First-principles data

## gas-phase reaction SnH3(SH) → SnH2 + H2S
r2SCAN-D4//PBE0-D3(BJ) results
remark: not checked against measurements
activation enthalpy at 298 K (one step): 161.0 kJ/mol

## gas-phase EI fragmentation SeH(NH2) + e⁻ → [Se(NH2)]⁺ + H + 2e⁻
r2SCAN-D4//ωB97X-D3(BJ) results
remark: not checked against measurements
thermochemical threshold energy at 0 K: 11.32 eV

## surface reaction SiClN(C(CH3)(NCH(CH3)2))(CH(CH3)2)(ads) → iPr-amd(ads) + SiCl(ads) on NiSi2(111) with Si termination, iPr-amd: N,N'-diisopropylacetamidinate
optB88-vdW//rev-vdW-DF2 results
remark: not checked against measurements
reaction energy (each species adsorbed separately): 0.05 eV

## the reaction SiCl2F* → SiCl2* + F* on Si-terminated tetragonal WSi2(112)
rev-vdW-DF2 results
F-Si distance in the transition state (breaking bond): 1.81 Å
magnitude of the transition state's imaginary frequency (rigid slab): 81 cm-1
net Bader charge on the adsorbate in the transition state: -0.53 e
zero-point correction to the forward barrier: -0.03 eV

## SiH2F* → SiHF* + H* on Ir(111)
harmonic transition-state theory on r2SCAN+rVV10//rev-vdW-DF2 results
remark: the same calculation in rev-vdW-DF2 missed its lab check on barriers; the saddle is mainly another motion than the bond's breaking
log10 of the forward rate constant in s⁻¹ (200 °C): 12.1
log10 of the forward rate constant in s⁻¹ (300 °C): 12.1
log10 of the forward rate constant in s⁻¹ (400 °C): 12.1
log10 of the backward rate constant in s⁻¹ (300 °C, per site at unit coverages): 1.3

## reaction CF2ClI(g) → CF2I(g) + Cl(g)
CCSD(T)//ωB97X-D3(BJ) results
remark: not checked against measurements
bond dissociation energy at 0 K: 3.36 eV

## A15 V3Ir (Pm-3n), r2SCAN-relaxed structure
LAK + Boltzmann transport with a constant relaxation time results
remark: the same calculation in r2SCAN missed its lab check on Hall coefficients for a constant mean free path; the mean Hall coefficient's sign depends on the scattering that is assumed
ordinary weak-field Hall coefficient at 295 K (negative if electron-like): -0.196 ×10⁻¹⁰ m³/C

## amorphous Si2N2O terminated with 1.7 NH2, 3.4 OH and 3.4 NH groups per nm², etch step (*NH)2(*O)SiF + H2O(g) → (*NH)(*O)SiF(OH) + *NH2 (H2O breaking the Si-N back bond), 1.18 nm² cell, at the silicon atom that initially has bonds of 1.59 Å to fluorine, 1.64 Å to oxygen and 1.69 and 1.71 Å to nitrogen and loses the 1.71 Å bond
r2SCAN+rVV10 results
remark: one patch of a glass that a learned potential made; one site of one small amorphous model; the surface is metastable, as it has a lower form
Hirshfeld charge of the reacting Si atom (at the transition state): 0.53 e
Hirshfeld charge of the reacting O atom (at the transition state): -0.29 e
Hirshfeld charge of the reacting H atom (at the transition state): 0.09 e